Crystal	Space group	System	Method	Remark	E_form [eV]
MgCdZn₃O₅ (magnesium cadmium zinc oxide)	Cm, No. 8	neutral Mg self-interstitial, 30-atom cell, from the pure elements	HSE06	doubtful: it includes the strain energy of another functional's geometry	0.87
Au-Cu-Sn compound Au₃Cu₅Sn₈	P3̄m1, No. 164	neutral H interstitial, 48-atom cell, from the pure elements	PBEsol	-	0.82
Sr-Y-Ir compound SrYIr₄	F4̄3m, No. 216	neutral Y on the Ir site, 24-atom cell, from the pure elements	PET-OMat-S (machine-learned potential)	-	0.96
IrAsTe	P21/c	neutral As-on-Te antisite, 24-atom cell, from the pure elements	WC	doubtful: it includes the strain energy of another functional's geometry	0.49
Ac2SH4	R-3m	neutral S vacancy, 49-atom cell, from the pure elements	HSE06	doubtful: it includes the strain energy of another functional's geometry	4.79
Zr-Ni-Ag compound ZrNi₄Ag	F4̄3m, No. 216	neutral Ag on the Ni site, 24-atom cell, from the pure elements	PET-OMat-S (machine-learned potential)	-	1.12
Cs₃PS₃	R3m, No. 160	neutral Cs self-interstitial, 56-atom cell, from the pure elements	PET-OMat-S (machine-learned potential)	-	0.97
GdPt2Ge2	P4/nmm	neutral Pt vacancy (4-fold site), 30-atom cell, from the pure elements	PET-OMat-S (machine-learned potential)	-	1.25
Ba3LaTi4O12	P4/mmm	neutral Ba vacancy (site 1 of 3), 40-atom cell, from the pure elements	MACE-MPA-0 (machine-learned potential)	-	3.66
In₃Ga₅Sb₈ (indium gallium antimonide)	Pmm2, No. 25	neutral vacancy on the Sb sublattice (site 1 of 6), 32-atom cell, from the pure elements	PET-OMat-S (machine-learned potential)	-	2.52
Ga₆NP₃As₂	Pm, No. 6	neutral P self-interstitial, 24-atom cell, from the pure elements	LDA	doubtful: it includes the strain energy of another functional's geometry	0.98
YMnSi (yttrium manganese silicide)	Pnma, No. 62	neutral vacancy on the Mn sublattice, 24-atom cell, from the pure elements	PET-OMat-S (machine-learned potential)	-	1.00
Zr₃Te₂ (zirconium telluride)	I4/mmm, No. 139	neutral vacancy on the Zr sublattice (13-fold site), 25-atom cell, Zr-rich	HSE06+D3(BJ)	doubtful: it includes the strain energy of another functional's geometry	3.33
Li₂MgGeS₄	I4̄, No. 82	neutral S on the Ge site, 32-atom cell, from the pure elements	r²SCAN	-	4.14
Ni-Cu-Al compound Ni₃CuAl₄	Im3̄m, No. 229	neutral O interstitial, 32-atom cell, from the pure elements	r²SCAN	-	-0.72
LaRh2P2	P3221	neutral P interstitial, 30-atom cell, from the pure elements	HSE06	doubtful: it includes the strain energy of another functional's geometry	1.30
NbCo₂Te₃ (niobium cobalt telluride)	P2₁/m, No. 11	neutral vacancy on the Co sublattice (9-fold site), 24-atom cell, from the pure elements	r²SCAN	doubtful: it includes the strain energy of another functional's geometry	0.34
Fe₆CoSi (iron cobalt silicide)	P4/mmm, No. 123	neutral vacancy on the Si sublattice, 32-atom cell, from the pure elements	r²SCAN	-	2.74
MnPt12In3	P4/mmm	neutral In vacancy (site 1 of 2), 32-atom cell, from the pure elements	SevenNet-l3i5 (machine-learned potential)	-	2.39
Hf₅Te₈ (hafnium telluride)	C2/m, No. 12	neutral vacancy on the Hf sublattice (site 3 of 3), 26-atom cell, Hf-rich	OFR2	doubtful: it includes the strain energy of another functional's geometry	1.61
Ba-Sr-Ca compound Ba₃Sr₃Ca₈	P1̄, No. 2	neutral vacancy on the Sr sublattice (next to 4 Ba, 6 Ca and 2 Sr), 28-atom cell, from the pure elements	HSE06	doubtful: it includes the strain energy of another functional's geometry	0.77
Sc5Ag4In	P4/mmm	neutral Sc vacancy (site 3 of 3), 40-atom cell, from the pure elements	r²SCAN	-	1.61
GeSi₄C	Imm2, No. 44	neutral C on the Si site (next to 1 C), 30-atom cell, from the pure elements	rev-vdW-DF2	doubtful: it includes the strain energy of another functional's geometry	1.27
PdCu2Se4	Imma	neutral Se vacancy (next to 3 Cu and 1 Pd), 28-atom cell, from the pure elements	HSE06	doubtful: it includes the strain energy of another functional's geometry	0.20
NbVF₆ (niobium vanadium fluoride)	Fm3̄m, No. 225	neutral vacancy on the Nb sublattice, 32-atom cell, from the pure elements	r²SCAN	not the ground state; doubtful: the run may have ended in a false, metastable or unconverged electronic or spin state	4.57
SrCaSiO4	P21/m	neutral Li interstitial, 28-atom cell, from the pure elements	HSE06	doubtful: it includes the strain energy of another functional's geometry	1.88
Ti-Fe-Zn compound TiFe₄Zn	F4̄3m, No. 216	neutral Fe on the Zn site, 24-atom cell, from the pure elements	PET-OMat-S (machine-learned potential)	-	0.21
CaH₂O₂-II	-	neutral vacancy on the O sublattice (5-fold site), 40-atom cell, from the pure elements	r²SCAN	-	4.20
NbCr2Se6	C2/m	neutral Cr vacancy, 27-atom cell, from the pure elements	PET-OMat-S (machine-learned potential)	doubtful: it includes the strain energy of another functional's geometry	2.75
CaScCu2Ga2	P-3m1	neutral Ga-on-Sc antisite, 36-atom cell, from the pure elements	HSE06	doubtful: it includes the strain energy of another functional's geometry	1.56
YGa₆AlN₈ (yttrium gallium aluminum nitride)	P4̄2m, No. 111	neutral Al on the Ga site (site 2 of 3), 32-atom cell, from the pure elements	PET-MAD-S 1.6 (machine-learned potential)	-	-1.83
Zr3Ta4C7	P1	neutral Ta vacancy (site 3 of 4), 42-atom cell, from the pure elements	r2SCAN+SOC	doubtful: it includes the strain energy of another functional's geometry	5.48